Simulation summary

Compound	Case	Functional	Remark	Ru 3d5/2 core-level binding energy relative to EF (calibrated against one experimental peak) [eV]	XPS chemical shift of Ru 3d5/2 from the substrate component [eV]	Initial-state contribution to the Ru 3d5/2 core-level shift relative to the substrate peak [eV]	Ru 3d5/2 final-state shift vs. the substrate line [eV]
Ru(0001) with 1 ML of H in fcc sites	surface Ru atom (bonded to 2 H and 9 Ru, and to C of the adsorbate; 0.2 Å above the adsorbate-free surface's top heavy atom) beside reacted hexafluorobutadiene (turned into C4HF6 (with H from the slab, on Ru)), coverage 0.99 per nm²	r2SCAN ΔSCF on r2SCAN+rVV10 geometries	its lab check passed, but had no case like this; other products may be lower	279.88	-0.12	-0.15	0.03